Calculated properties

C2HfSi [P3m1], -1% strain applied along the [0001] axis / AM05 / hole effective mass (harmonic mean over directions) 1.415 m0 / strain-induced change in total energy 0.573 meV atom⁻¹ / uniaxial tensile stress (negative in compression) -1.361 GPa